Simulation summary

amorphous In-Ga-Zn oxide (In:Ga:Zn = 3:2:1), interstitial H (charge -1; with two electrons trapped on metals) | DFT-r2SCAN (remark: not checked against measurements; a learned potential made the glass; with the core hole its sign may differ; most sites may ionize in a larger cell; some sites aren't minima in HSE06; some sites include a lasting rearrangement of the glass; most sites are probably less stable than at charge +1) | 1σ of ΔEB(O 1s, initial state) over 32 sites, each averaged over O within 4 Å of the defect except hydroxyl O, referenced to those atoms without the defect: 0.09 eV